{"compound": "In4Al4P7As", "space_group": "Pm", "system": "substitutional Ga on the In site (site 3 of 4), on 1 of 8 sublattice sites", "method": "DD-r²SCANH+SOC", "theoretical widest band gap in the vicinity of the Fermi level [eV]": 2.131, "theoretical gap between the highest occupied and lowest unoccupied levels [eV]": 2.131}
{"compound": "Al5PAs2Sb2", "space_group": "R3m", "system": "neutral Sb on the As site (site 1 of 2), supercell size: 70 atoms", "method": "HSE06", "theoretical widest band gap in the vicinity of the Fermi level [eV]": 1.243, "theoretical gap between the highest occupied and lowest unoccupied levels [eV]": 1.243}
{"compound": "delafossite LaCuO2", "space_group": "R-3m", "system": "substitutional Na on the La site, on 1 of 8 sublattice sites", "method": "SOGGA", "theoretical widest band gap in the vicinity of the Fermi level [eV]": 2.433, "theoretical gap between the highest occupied and lowest unoccupied levels [eV]": 0.000}
{"compound": "Mg3Zn18S9P2Te10", "space_group": "P1", "system": "intermediate pair configuration", "method": "HSE06", "theoretical widest band gap in the vicinity of the Fermi level [eV]": 1.732, "theoretical gap between the highest occupied and lowest unoccupied levels [eV]": 0.000}